Computed values

formula	case	functional	remark	result
H/Si(111)	reaction AsH3(g) + H* → AsH2* + H2(g) (exchange with a surface group; the two bonds swap partners) at a surface Si atom, simulation cell of area 1.15 nm²	r2SCAN+rVV10	-	μ$_z$(TS) − μ$_z$(initial surface) per cell with z pointing out of the surface -0.01 e Å; Hirshfeld atomic charge q of the Si reaction center at the transition state 0.06 e; Hirshfeld atomic charge q of the As reaction center at the transition state 0.11 e; change in outward dipole moment per cell from the pre-reaction to the post-reaction surface (any gaseous product removed) -0.01 e Å
SiO$_2$ (amorphous, F coverage 4.1 nm⁻²)	etch step (*O)2SiF2 + CF4(g) → (*O)SiF3 + *OCF3 (CF4 breaking the Si-O back bond), attack on the 1.61 Å bond of the Si with pre-reaction bonds to F (1.56, 1.58 Å) and O (1.60, 1.61 Å), in a cell of 1.45 nm²	r2SCAN+rVV10	one patch of a glass that a learned potential made; one site of one small amorphous model; the surface is metastable, as it has a lower form	change in the slab's outward dipole per simulation cell on going from the unreacted surface to the saddle point 0.70 e Å; out-of-plane dipole change per cell with the reaction products still adsorbed (relative to the surface before reaction, positive outwards) -0.14 e Å
H-covered Si$_{0.5}$Ge$_{0.5}$(100) surface (2×1, 1 H on each dimer atom)	etch step (*Si)2(*SiH)Ge(OH) + H2O(g) → (*Si)2Ge(OH)2 + *SiH2 (H2O breaking the Ge-Si dimer bond), at the Ge atom initially bonded to one O (1.81 Å) and three Si (2.40, 2.42, 2.46 Å), 2.46 Å bond cleaved, 1.22 nm² surface cell	r2SCAN+rVV10	one random arrangement of the alloy	change in the slab's outward dipole per simulation cell on going from the unreacted surface to the saddle point 0.30 e Å; Hirshfeld atomic charge q(Ge) of the reacting atom at the TS 0.26 e; Hirshfeld atomic charge q(Si) of the reacting atom at the TS -0.03 e; Hirshfeld atomic charge q(O) of the reacting atom at the TS -0.18 e; Hirshfeld atomic charge q(H) of the reacting atom at the TS 0.10 e; out-of-plane dipole change per cell with the reaction products still adsorbed (relative to the surface before reaction, positive outwards) 0.09 e Å
bare β-Si3N4(10-10)	etch step HCl(g) → Cl (on 1 Si) + H (on 1 N) (HCl splitting its H-Cl bond, starting over Si and N), 1.32 nm² cell	r2SCAN+rVV10	-	out-of-plane dipole change per cell with the reaction products still adsorbed (relative to the surface before reaction, positive outwards) 0.03 e Å